1. a-SiCN:H with 21 at.% H (modeled as Si₄₆N₃₂C₂₆H₂₈), reaction Si-C + H2O → Si-OH + H-C of one molecule with one Si-C bond, at one 1.92 Å bond picked for a low transition state, with the attacked Si bonded to 1 H, 1 N and 2 C, and the leaving C to 1 H and 3 Si at angles of 97°, 112° and 133° to the bond: r2SCAN on r2SCAN+rVV10 geometries (remark: the same calculation in r2SCAN+rVV10 missed its lab check on reaction energies; the glass is a bond-switching model; this glass's gap and easiest reactions may be those of defects) energy of reaction from the separated gas molecule and glass, negative when energetically favored -1.07 eV
2. wurtzite-structure AlN containing 12.5 at.% indium and 12.5 at.% lanthanum relative to total cations, fully relaxed Al₃₆In₆La₆N₄₈ supercell, one special quasi-random structure: r2SCAN+rVV10 (remark: not checked against measurements) a-axis lattice constant 3.261 angstrom, unit-cell dimension along the c axis 5.212 angstrom
3. amorphous Si₃N₄ surface with 4.3 NH₂ and 4.3 NH groups per nm², Cl atom (bonded to Al; one of 3 alike) of intact adsorbed AlCl3, coverage 0.86 × 10¹⁴ cm⁻²: r2SCAN ΔSCF on r2SCAN+rVV10 geometries (remark: its lab check passed, but had no case like this; one small patch, and a learned potential made the glass; the surface is metastable, as it has a lower form) Cl 2p3/2 binding energy (referenced to the vacuum level of the adsorbate-free surface, calibrated to one measured line) 203.01 eV
4. MoO2(NH3)Cl2 adsorbed on Mo/N-terminated β-Mo2N(001): optB88-vdW//rev-vdW-DF2 (remark: the same calculation in rev-vdW-DF2 missed its lab check) formation energy referenced to solid Mo and gas-phase HCl, NH₃, H₂O and H₂ -7.43 eV
5. CH₃CH(CH₃)OH(a) → CH₃CH(CH₂)OH(a) + H(a) on the Ir(111) surface with a preadsorbed fluorine density of 11.6 atoms/nm², simulation cell of 1.03 nm² in the surface plane: optB88-vdW//rev-vdW-DF2 (remark: the same calculation in rev-vdW-DF2 missed its lab check on clean surfaces' barriers) activation energy from the adsorbed reactant 0.60 eV, ΔETS relative to the clean surface (gas-phase reference for both) -1.68 eV
6. O vacancy in the vicinity of the a-InGaZn₄O₇/a-Al₂O₃ interface, 1.4 Å into the amorphous InGaZn4O7 from interface 2, total charge +1, reaction: H in the O vacancy → the vacancy + H on a nearby anion: r2SCAN + harmonic transition-state theory (remark: one path at one site in one model; only H's modes are counted; no tunnelling; not checked against measurements) forward H/D kinetic isotope effect at 125 °C 1.8, forward H/D kinetic isotope effect at 400 °C 1.6
7. gas-phase reaction WF5(OiPr) → WF5 + OiPr: PBE0-D3(BJ) W-O internuclear distance to the outgoing ligand in the undissociated reactant 1.802 angstrom, total Wiberg-Mayer bond order to the leaving ligand 1.16, relaxed bond force constant k_relaxed for the bond that dissociates 494 N/m, Q_Bader(L), L = leaving ligand, reactant geometry -0.36 e, electronic dissociation energy to unrelaxed fragments 511 kJ/mol
8. hafnium zirconate (space group Pc), titanium-for-hafnium substitution, polar orthorhombic phase, Hf and Zr in alternate (001) planes, charge +1, spin 1/2, about C1 symmetry, nucleus: Hf with 7 O at 2.09 to 2.24 Å, 2.13 Å from the atom with the most spin: DD-PBE0 on HSE06 geometries (remark: hardly checked against measurements for such a metal; a lower, rearranged state exists; the isotropic part lacks core polarization) ¹⁷⁷Hf isotropic hyperfine parameter a_iso -16.2 MHz, b(¹⁷⁷Hf) in A∥ = a + 2b -0.46 MHz